Computed values

compound, symmetry, case, method, remark, result
Sb2AsBi9, No. 1, -, HSE06 hybrid DFT, -, calculated electronic band gap 0.00 eV
Ba2ZnCu, No. 123, -, HSE06 hybrid DFT, doubtful: it includes the strain energy of another functional's geometry, formation energy per atom -0.03 eV/atom
Pd5Au, P4/mmm, -, DFT (PBEsol), without LO-TO splitting, maximum zone-center phonon frequency (no LO-TO splitting) 222 cm^-1
SrTiF6 (strontium fluorotitanate), No. 148, -, B3LYP, -, calculated direct band gap 7.258 eV
GeSc2Te4, No. 166, -, HSE06 hybrid DFT, -, calculated electronic band gap 1.22 eV
KNa2CaH5, No. 71, -, HSE06 hybrid DFT, -, calculated direct band gap 4.245 eV
Cd3Sc3As3SeS2, Cm, -, PBE0, -, calculated electronic band gap 2.96 eV
MgAuAs, No. 186, -, AM05, doubtful: it includes the strain energy of another functional's geometry, formation energy per atom -0.32 eV/atom
HfTi3N4, Pm-3m, -, r2SCAN meta-GGA, -, unit-cell edge length a 4.325 Å; mass per unit volume 7.761 g cm⁻³; mean nearest-neighbor separation 2.163 Å
YZrSnC, No. 186, -, MACE-MPA-0 (machine-learned potential), without LO-TO splitting, maximum zone-center phonon frequency (no LO-TO splitting) 385 cm^-1
ordered Mg0.75Cd0.25O, No. 12, -, DFT (PBEsol), -, hole eff. mass (directional harmonic avg.) 1.194 mₑ; Voigt–Reuss–Hill shear modulus 90.42 GPa; Young's modulus (Voigt–Reuss–Hill average) 226.1 GPa; Poisson's ratio (Voigt–Reuss–Hill average) 0.250; longitudinal wave speed cL in a polycrystal 7.360 km/s
Cu4SnSb, No. 12, lattice parameters set to Au4SnSb values, HSE06 hybrid DFT, "doubtful: a control may not isolate what it is meant to, or may not be quite as described", density of electronic states g(E) within roughly 0.2 eV on either side of the Fermi level 0.340 states/eV per atom
Bi4SOSe2Cl4, Cm, -, r²SCAN+D3(BJ), -, formation energy per atom -0.87 eV/atom
PtPdNi2Si2, No. 99, [001] axis strained uniaxially by -1.6%, HSE06 hybrid DFT, -, mean atomic volume 12.4 Å3/atom
Mg7S3SeTe3, No. 160, -, DFT (PBEsol), -, hole eff. mass (directional harmonic avg.) 0.489 mₑ
GaBAsSb, Pmm2, at 1.5 GPa, DFT (PBEsol), -, mean atomic volume 19.9 Å3/atom